{"formula": "Ni2In3", "sg": "P-3m1", "xc": "LDA (VWN)", "density of states within about 0.2 eV of the Fermi level [states/eV per atom]": 0.339}
{"formula": "MoRuSi", "sg": "P-6m2", "case": "fixed MoRuGe cell", "xc": "DFT-HSE06", "density of states within about 0.2 eV of the Fermi level [states/eV per atom]": 0.247, "mean Fermi velocity [10⁵ m/s]": 6.969}
{"formula": "PtNi3S6", "sg": "R3", "xc": "DFT-PBEsol", "density of states within about 0.2 eV of the Fermi level [states/eV per atom]": 0.543}
{"formula": "ordered Al0.5Ga0.5Te", "sg": "P4/nmm", "case": "ε_biax = -1.5% in the (001) plane", "xc": "AM05", "remark": "doubtful: the k-mesh, or the interpolation on it, may be too coarse", "density of states within about 0.2 eV of the Fermi level [states/eV per atom]": 0.435}
{"formula": "Ta3Cu4", "sg": "I4/mmm", "xc": "MS-B86bl", "density of states within about 0.2 eV of the Fermi level [states/eV per atom]": 0.708}
{"formula": "Cd2Pb2SnSe5", "sg": "I4/mmm", "case": "under an applied pressure of 4 GPa", "xc": "DFT (LDA)", "density of states within about 0.2 eV of the Fermi level [states/eV per atom]": 0.128}
{"formula": "Mg3Y4Ga", "sg": "P4/mmm", "case": "ε_biax = +3% in the (001) plane", "xc": "DFT-r2SCAN", "density of states within about 0.2 eV of the Fermi level [states/eV per atom]": 0.915, "energy relative to the unstrained cell [meV/atom]": 9.692, "mean in-plane stress, positive in tension [GPa]": 1.911}
{"formula": "CaZr2Pt3", "sg": "P4/mmm", "xc": "vdW-DF2", "density of states within about 0.2 eV of the Fermi level [states/eV per atom]": 0.800}
{"formula": "ordered VRhGa0.5Al0.5", "sg": "P-6m2", "xc": "DFT-PBEsol", "density of states within about 0.2 eV of the Fermi level [states/eV per atom]": 0.584, "shear modulus (Hill average) [GPa]": 60.34, "Young's modulus (Hill average) [GPa]": 164.6, "elastic constant C11 [GPa]": 339.4, "elastic constant C12 [GPa]": 174.1, "elastic constant C13 [GPa]": 98.33}
{"formula": "Fe2PdMn6", "sg": "C2/m", "case": "+1.6% biaxial strain in the (001) plane", "xc": "TM", "remark": "not the ground state; doubtful", "density of states within about 0.2 eV of the Fermi level [states/eV per atom]": 1.075, "spin polarisation near the Fermi level [%]": 7.85, "largest spin moment on one atom [μB]": 2.330}
{"formula": "Sc2OS2", "sg": "P4/nmm", "xc": "WC", "density of states within about 0.2 eV of the Fermi level [states/eV per atom]": 0.182}
{"formula": "NiAgSn2", "sg": "P21/m", "case": "-4.5% uniaxial deformation along [010], cell otherwise fixed", "xc": "HSE12", "density of states within about 0.2 eV of the Fermi level [states/eV per atom]": 0.260}
{"formula": "CuClI", "sg": "P21/m", "xc": "rev-vdW-DF2", "density of states within about 0.2 eV of the Fermi level [states/eV per atom]": 1.251}
{"formula": "Sn3S2Se2Te2", "sg": "P3m1", "xc": "TASK", "density of states within about 0.2 eV of the Fermi level [states/eV per atom]": 0.167}
{"formula": "Ca2Ir4ZnSi3", "sg": "P-4m2", "case": "fixed Ca2Ir4ZnGe3 cell", "xc": "optB88-vdW", "density of states within about 0.2 eV of the Fermi level [states/eV per atom]": 0.344}
{"formula": "Nb6WSi", "sg": "Pm-3", "case": "fixed V6WSi cell", "xc": "DFT-HSE06", "density of states within about 0.2 eV of the Fermi level [states/eV per atom]": 0.421, "shear modulus (Hill average) [GPa]": 149.7, "Young's modulus (Hill average) [GPa]": 406.6, "elastic constant C11 [GPa]": 755.5, "elastic constant C12 [GPa]": 335.7, "elastic constant C44 [GPa]": 119.1}